{"compound": "MgO", "space_group": "P3m1", "system": "on the lattice of ZnO", "method": "HSE06+BSE", "589 nm reflectivity [%]": 7.861, "RI at 589 nm": 1.779, "measured": "unstrained MgO (Fm-3m): refractive index = 1.74 (mean index)"}
{"compound": "CN3TiW3", "space_group": "P3m1", "method": "r²SCAN", "DOS near EF (about ±0.2 eV) [states/eV per atom]": 0.416}
{"compound": "AcAgBi2Li2", "space_group": "P-3m1", "method": "r²SCAN", "average electron effective mass [m₀]": 0.26}
{"compound": "I6MnRb2", "space_group": "Fm-3m", "method": "PBEsol+DMFT", "maximum dynamically screened moment of a d shell in the paramagnetic state [Bohr magnetons]": 3.778, "max. d-shell μ_inst [Bohr magnetons]": 3.942}